DFT results

Hf$_{3}$Ni$_{2}$Ir in Cmmm, no. 65 was studied in r²SCAN, where its bare Drude plasma energy equals 4.09 eV, its minimum unscreened plasma energy over polarizations equals 2.97 eV, its energy of the lowest-lying plasmon equals 16.28 eV, its α$_{s}$ (opaque sample) equals 45 %, its luminous transmittance of a 10 nm thick film equals 32 % and its hyperbolic bandwidth equals 0.00 eV.
Within r²SCAN, YPd$_{15}$Bi$_{4}$ in P4/mmm, no. 123 is found to have a bare Drude plasma energy of 3.12 eV, a minimum unscreened plasma energy over polarizations of 2.01 eV, a −ε$_{1}$/ε$_{2}$ at 633 nm of 0.15, an α$_{s}$ (opaque sample) of 40 %, a luminous transmittance of a 10 nm thick film of 16 % and a hyperbolic bandwidth of 0.00 eV.
Within r²SCAN, HfTiMoAl in P4mm is found to have a bare Drude plasma energy of 4.17 eV, a minimum unscreened plasma energy over polarizations of 3.44 eV, an energy of the lowest-lying plasmon of 19.14 eV, an α$_{s}$ (opaque sample) of 45 %, a luminous transmittance of a 10 nm thick film of 16 % and a hyperbolic bandwidth of 0.00 eV.
Ti$_{2}$NiPdCu$_{2}$Al$_{2}$ in P-4m2, no. 115 was studied in r²SCAN, where its bare Drude plasma energy equals 3.17 eV, its energy of the lowest-lying plasmon equals 15.61 eV, its α$_{s}$ (opaque sample) equals 48 %, its luminous transmittance of a 10 nm thick film equals 31 %, its hyperbolic bandwidth equals 0.00 eV and its average imaginary part of the interband relative permittivity (800–2500 nm) equals 34.